hexagonal La2O3 [P-3m1], oxygen vacancy next to a hydrogen interstitial, charge -2, spin 3/2, on the O site with 4 La at a mean 2.39 Å, about C3v symmetry; HSE06 (remark: the ground state is unsure); summed spin population Σρ(H): 0.32 electrons; summed spin population Σρ(La): 1.71 electrons; summed spin population Σρ(O): 0.97 electrons
non-crystalline In-Zn oxide of metal composition In:Zn = 1:5, O atom (bonded to 1 In and 3 Zn; 2.94 Å from the defect) (the higher in coupling of 2 such) at an O vacancy (charge 0; the missing O was bonded to 1 In and 4 Zn; nearest metals Zn at 1.7 Å, Zn at 1.7 Å, In at 2.3 Å, Zn at 2.3 Å and Zn at 2.4 Å); r2SCAN (remark: such values missed their lab check; a learned potential made the glass; it may ionize in a larger cell); C_Q (e²qQ/h) of ¹⁷O: 1.40 MHz; asymmetry parameter of the nuclear quadrupole interaction: 0.43
the reaction AlI3* → AlI2* + I* on Al/Co-terminated CoAl(110); harmonic transition-state theory on optB88-vdW//rev-vdW-DF2 (remark: the same calculation in rev-vdW-DF2 missed its lab check on barriers; a bond is so stretched that an adsorbate may be little more than its pieces; it probably has a faster way to split); log10 of the reverse rate coefficient in s⁻¹ per surface site at 300 °C, for unit coverages of the reacting species: 7.2
CuCl2 (001), reaction Cu* + 2 Cl* + en(g) → Cu vacancy + CuCl2(en)(g) (en = ethylenediamine) at a top Cu atom (originally bonded to 4 Cl), 1.67 nm² cell; RPBE//r2SCAN+rVV10 (remark: not checked against measurements; a lower magnetic state may exist; its electronic state is in doubt); net reaction energy per atom removed: 0.17 eV